At the r2SCAN meta-GGA level, a neutral S vacancy (site 3 of 6) in monoclinic SnPtS3Te in Cm (24-atom cell) shows a DOS within ~0.4 eV of EF of 0.138 states/eV per atom.

At the DFT (PBEsol) level, tetragonal Sc5CSe4 in I4/m shows a DOS within ~0.4 eV of EF of 0.463 states/eV per atom.

At the r2SCAN meta-GGA level, La at the Ta position (6-fold site) in Ta4AlC3 MAX phase (4.17% La) shows a DOS within ~0.4 eV of EF of 0.261 states/eV per atom.

According to r2SCAN+SOC, a neutral Si interstitial in Ba5GaSi2 in I4/mcm (32-atom cell) has a DOS within ~0.4 eV of EF of 0.724 states/eV per atom.

At the r2SCAN meta-GGA level, a neutral Pd vacancy (12-fold site) in Pd7AgSe2 in I4/mmm (30-atom cell) shows a DOS within ~0.4 eV of EF of 0.610 states/eV per atom.

At the SOGGA level, monoclinic Pd7Ni5 in C2/m shows a DOS within ~0.4 eV of EF of 1.506 states/eV per atom, a spin polarisation near the Fermi level of -56.39 % and a maximum local spin moment of 0.856 μ_B.

At the r2SCAN meta-GGA level, a neutral N interstitial defect in tetragonal CoPtNi2 in I-4m2 (32-atom cell) (remark: doubtful) shows a DOS within ~0.4 eV of EF of 0.945 states/eV per atom and a net spin magnetic moment per cell of 29.86 μ_B.

At the HSE06 hybrid DFT level, Cu at the Au position (next to 3 Au and 4 In) in trigonal Au3In4Bi3 in P3m1 (1 in 9) shows a DOS within ~0.4 eV of EF of 0.357 states/eV per atom.

According to r2SCAN meta-GGA, a neutral Co-on-Sc antisite in ScCo4Au in F-43m (24-atom cell) has a DOS within ~0.4 eV of EF of 0.818 states/eV per atom, a spin polarisation near the Fermi level of -63.81 %, a net spin magnetic moment per cell of 28.59 μ_B and a maximum local spin moment of 2.078 μ_B.

At the r2SCAN+SOC level, Pb at the Sb position in cubic ZrRuSb in F-43m (12.5% Pb) shows a DOS within ~0.4 eV of EF of 1.059 states/eV per atom.

According to DFT-LDA, rhombohedral ZrAl8B18 in R-3m (far pair) has a DOS within ~0.4 eV of EF of 0.133 states/eV per atom.

At the WC level, Cu at the Ni position (3-fold site) in monoclinic Ti4NbNi3Ge4 in Pm (1 in 6) shows a DOS within ~0.4 eV of EF of 0.690 states/eV per atom.